Computed values

According to HSE12s, SrAg₂Ga₂ in I4/mmm has a calculated bandgap of 0.00 eV.

According to EV93, Th₄N₄BrCl₃ in I4mm has a calculated bandgap of 2.86 eV.

At the PBEsol level, Ta5NbSi4 in P4/m shows a calculated bandgap of 0.00 eV.

At the HSE12s level, CaZrIr₂Al in I-4m2 shows a calculated bandgap of 0.00 eV.

According to RS-DDH, RbAg₃Te₂ in P-3m1 (ε_biax = +0.8% in the (0001) plane) has a calculated bandgap of 2.82 eV.

According to LDA, Hf₂TiSe₃Te₃ in P3m1 (+3% [11-20] uniaxial strain) has a calculated bandgap of 0.00 eV.

At the BLYP level, LaCuAlSi2 in I4mm (on the lattice of LaPtAlSi2) shows a calculated bandgap of 0.00 eV.

According to DD-r2SCANH, barium monoxide (BaO) in P6₃/m has a calculated bandgap of 3.78 eV. Measurements on BaO (cubic, Fm-3m) find a band gap of 3.8 eV (300 K).